r²SCAN+D3(BJ) gives N_O in Bi2YbO4I in P4/mmm (1 in every 16 substituted) a substitutional energy of 4.83 eV.

PBEsol gives Br_Se (site 3 of 5) in ordered Cd0.875Zn0.125Se0.625Te0.375 in P3m1 (1 in every 15 substituted) a substitutional energy of 0.41 eV.

PET-MAD-S 1.6 (machine-learned potential) predicts that Ir substituting for Mo in A15 Mo3Si in Pm-3n (1 in 24) has a substitutional energy of 0.59 eV.

r2SCAN predicts that In_Ag (site 3 of 3) in AlCu3Ag3 in R3m (1 in every 12 substituted) has a substitutional energy of -0.21 eV.